First-principles data

According to optB86b-vdW on r2SCAN geometries, Mn migration by the vacancy mechanism in Ti2N in P42/mnm (on Ti's site, paired with a vacancy of Ti) has a local magnetic moment on Mn in the most stable configuration of 1.85 μ_B.